Pt$_3$In$_3$Sn$_4$ (Im-3m, #229), (110) surface plane by r2SCAN → electron work function 4.1 eV
dimolybdenum pentoxide (Pmmn, #59) by r2SCAN+U → compression modulus 111 GPa